Calculated properties

Calculations on substitutional Mo–V_Ni pair diffusion along the Σ3 (111)[1-10] symmetric tilt grain boundary in CsCl-type NiAl with DFT-r2SCAN (remark: not checked against measurements) yield a segregation energy referenced to the identical defect in bulk NiAl (negative values favor segregation) of -0.60 eV.